Compound & Space group & Case & Method & Remark & Result \\
\hline
CrRh2Pb & I4/mmm & +2% biaxial strain in the (001) plane, other dimensions held & PET-OMat-S (machine-learned potential) & - & elastic strain energy 11.20 meV per atom; mean in-plane stress (negative in compression) 5.266 GPa \\
UCo3 & R-3m & +3% biaxial strain in the (0001) plane & CHGNet 0.3.0 (machine-learned potential) & - & elastic strain energy 14.18 meV per atom; mean in-plane stress (negative in compression) 5.205 GPa \\
Zr$_{6}$N & P-31m & under uniaxial strain of -0.5% in the [11-20] direction & SevenNet-0 (machine-learned potential) & - & elastic strain energy 0.048 meV per atom; σ$_{uniaxial}$ (tensile > 0) -0.148 GPa \\
Hg$_{6}$ZnCd$_{5}$Se$_{4}$Te$_{8}$ & Fmm2 & +2.4% shear, axes [100] and [010] & SOGGA11 & - & elastic strain energy 0.578 meV per atom; shearing stress 0.216 GPa \\
TiGeO$_{4}$ & I-4 & (001) in-plane biaxial strain of -0.75% & MACE-MPA-0+D3(BJ) (machine-learned potential) & - & elastic strain energy 0.152 meV per atom; mean in-plane stress (negative in compression) -0.166 GPa \\
Ti$_{4}$GaC$_{3}$ MAX phase & - & (0001) in-plane biaxial strain of -2% & PET-OMAD-S (machine-learned potential) & - & elastic strain energy 11.41 meV per atom; mean in-plane stress (negative in compression) -7.863 GPa \\
Cu$_{2}$CdGeTe$_{4}$ & I-42m & +1.5% shear, axes [110] and [001] & DFT (r2SCAN) & - & elastic strain energy 0.609 meV per atom; shearing stress 0.455 GPa \\
SrMg3PbN4 (strontium magnesium lead nitride) & No. 8 & uniaxial [001] strain of +3% & DFT-PBEsol & - & elastic strain energy 3.033 meV per atom; σ$_{uniaxial}$ (tensile > 0) 2.365 GPa \\
RbKBrI & P4/mmm & (110) in-plane biaxial strain of -1.6% & PET-OMat-S+D3(BJ) (machine-learned potential) & - & elastic strain energy 2.547 meV per atom; mean in-plane stress (negative in compression) -0.636 GPa \\
Mn$_{5}$CoNi & R3m & under biaxial strain of +2% in the (0001) plane, other dimensions fixed & PET-OMAD-S (machine-learned potential) & - & elastic strain energy 16.22 meV per atom; mean in-plane stress (negative in compression) 12.04 GPa \\
Nb$_{7}$Mo & P4/mmm & (110) in-plane biaxial strain of +1.5% & r2SCAN+D3(BJ) & doubtful & elastic strain energy 3.984 meV per atom \\
Mg$_{2}$PdAl & P4/mmm & under uniaxial strain of -3.6% in the [100] direction & MACE-MPA-0 (machine-learned potential) & - & elastic strain energy 2.839 meV per atom; σ$_{uniaxial}$ (tensile > 0) -1.328 GPa \\
C$_{7}$H$_{6}$ClN$_{3}$O$_{4}$S$_{2}$ & P1 & (001) in-plane biaxial strain of +0.5% & r2SCAN+D3(BJ) & - & elastic strain energy -0.054 meV per atom; mean in-plane stress (negative in compression) 0.160 GPa \\
V$_{3}$FeAl$_{2}$C$_{2}$ & P3m1 & (0001) in-plane biaxial strain of +1% & PET-OMat-S (machine-learned potential) & - & elastic strain energy 2.337 meV per atom; mean in-plane stress (negative in compression) 3.146 GPa \\
Mn$_{3}$Sn & Fm-3m & under uniaxial strain of -1.5% in the [001] direction & hybrid DFT (HSE06) & not the ground state; doubtful & elastic strain energy -0.254 meV per atom; σ$_{uniaxial}$ (tensile > 0) 0.246 GPa \\
stannite SnHgCu2Te4 & - & -1.5% biaxial strain parallel to (100) & DFT (r2SCAN) & - & elastic strain energy 2.618 meV per atom; mean in-plane stress (negative in compression) -0.897 GPa \\
Zn$_{3}$CdHgSeTe$_{4}$ & Pm & under uniaxial strain of +1.5% in the [010] direction & DFT-PBEsol & - & elastic strain energy 0.582 meV per atom; σ$_{uniaxial}$ (tensile > 0) 0.602 GPa \\
Mg$_{2}$FeH$_{6}$ (magnesium iron hydride) & Fm-3m & +6.75% shear, axes [110] and [001] & BLYP & - & elastic strain energy 5.373 meV per atom; shearing stress 3.394 GPa \\
NaBa$_{4}$Ta$_{3}$O$_{12}$ & Im-3m & +3% shear, axes [110] and [001] & DFT-PBEsol & - & elastic strain energy 3.060 meV per atom; shearing stress 2.339 GPa \\
CdZnS$_{2}$ & P3m1 & (0001) in-plane biaxial strain of +1% & Stillinger-Weber (force field) & - & elastic strain energy 2.127 meV per atom; mean in-plane stress (negative in compression) 1.525 GPa \\
P (phosphorus) & R-3m & under uniaxial strain of -1.2% in the [0001] direction & r2SCAN+D3(BJ) & - & elastic strain energy 0.273 meV per atom; σ$_{uniaxial}$ (tensile > 0) -0.294 GPa \\
Ga$_{8}$P$_{4}$As$_{3}$Sb & P3m1 & uniaxially strained by +2% along [11-20], zero transverse strain & PET-OMAD-S (machine-learned potential) & - & elastic strain energy 3.112 meV per atom; σ$_{uniaxial}$ (tensile > 0) 2.237 GPa \\
Ta$_{2}$N (ditantalum nitride) & P-31m & under uniaxial strain of -2.4% in the [1-100] direction & PET-MAD-S 1.6 (machine-learned potential) & - & elastic strain energy 6.052 meV per atom; σ$_{uniaxial}$ (tensile > 0) -6.076 GPa \\
L12 Fe$_{3}$Pt & - & under uniaxial strain of +1.5% in the [110] direction & DFT (r2SCAN) & doubtful & elastic strain energy -11.74 meV per atom \\
B2Al2NP3 & P3m1 & +1% uniaxial strain along [11-20] & PET-OMat-S (machine-learned potential) & - & elastic strain energy 0.812 meV per atom; σ$_{uniaxial}$ (tensile > 0) 1.956 GPa \\
Hf2Ge & I4/mcm & +0.5% uniaxial strain along [001] & DFT (r2SCAN) & - & elastic strain energy 0.333 meV per atom; σ$_{uniaxial}$ (tensile > 0) 1.179 GPa \\
CsBe$_{4}$As$_{3}$ & P4/mmm & under uniaxial strain of +3% in the [001] direction & PBEsol+D3 & - & elastic strain energy 3.444 meV per atom; σ$_{uniaxial}$ (tensile > 0) 2.052 GPa \\
Cs2NaZnF6 & Fm-3m & +1% biaxial strain in the (111) plane, other dimensions held & hybrid DFT (HSE06) & - & elastic strain energy 0.904 meV per atom; mean in-plane stress (negative in compression) 0.814 GPa \\
BaSiP2O8 & C2/m & -2.4% biaxial strain in the (001) plane & DFT (r2SCAN) & doubtful: two programs disagree under PBEsol & elastic strain energy 13.98 meV per atom \\
La$_{2}$Hf$_{2}$O$_{5}$Se$_{2}$ & I4/mmm & (001) in-plane biaxial strain of +1.5% & SevenNet-0 (machine-learned potential) & - & elastic strain energy 3.908 meV per atom; mean in-plane stress (negative in compression) 2.230 GPa \\
Co$_{3}$Pd$_{5}$ & P4/mmm & (001) in-plane biaxial strain of -3% & MEAM (force field) & - & elastic strain energy 27.10 meV per atom; mean in-plane stress (negative in compression) -10.94 GPa \\
gamma-tungsten trioxide & - & +4.5% shear, axes [010] and [001] & MACE-MPA-0 (machine-learned potential) & - & elastic strain energy 4.492 meV per atom; shearing stress 2.358 GPa \\